First-principles data

HfTi2N3 [P-1], neutral Ti vacancy (site 2 of 2), 24-atom cell, from the pure elements by optB88-vdW (remark: doubtful: it includes the strain energy of another functional's geometry) → formation energy 3.3 eV
Ti5In2Sb [#139], neutral vacant Sb site (Va(Sb)), 32-atom cell, μi = μi(pure element) by PBEsol → formation energy 4.9 eV
CdHgSe2 [#156], neutral vacant Hg site (Va(Hg)) (site 2 of 3), 36-atom cell, μi = μi(pure element) by PET-MAD-S 1.6 (machine-learned potential) → formation energy 2.3 eV
Pt9Cu2In [#123], neutral vacant Pt site (Va(Pt)) (site 3 of 4), 24-atom cell, μi = μi(pure element) by MACE-MPA-0 (machine-learned potential) → formation energy 1.5 eV
InGa3Al2As6 [P1], neutral Al vacancy, 36-atom cell, from the pure elements by PET-OMAD-S (machine-learned potential) → formation energy 3.3 eV
YCoF5 [C2/c], neutral Co-on-Y antisite, 28-atom cell, from the pure elements by PBEsol → formation energy 9.5 eV
TiSbTe [C2/m], neutral Sb-on-Ti antisite, 30-atom cell, from the pure elements by HSE06 (remark: doubtful: it includes the strain energy of another functional's geometry) → formation energy 3.6 eV
Ti2TaMo2 [R-3m], neutral Ti vacancy, 35-atom cell, from the pure elements by r2SCAN → formation energy 3.2 eV
Ta11Nb [#12], neutral vacant Ta site (Va(Ta)) (site 2 of 5), 36-atom supercell, Ta-rich conditions by PET-MAD-S 1.6 (machine-learned potential) → formation energy 2.9 eV
Y2NiZn7 [#115], neutral vacant Zn site (Va(Zn)) (site 4 of 5), 30-atom cell, μi = μi(pure element) by AM05 (remark: doubtful: it includes the strain energy of another functional's geometry) → formation energy 1.0 eV
Nb2WSe2Te4 [#156], neutral vacant Nb site (Va(Nb)) (site 1 of 2), 36-atom cell, μi = μi(pure element) by LDA (remark: doubtful: it includes the strain energy of another functional's geometry) → formation energy 2.3 eV
Mg2Au4CuSn [#166], neutral vacant Au site (Va(Au)) (14-fold site), 32-atom cell, μi = μi(pure element) by LDA (remark: doubtful: it includes the strain energy of another functional's geometry) → formation energy 0.4 eV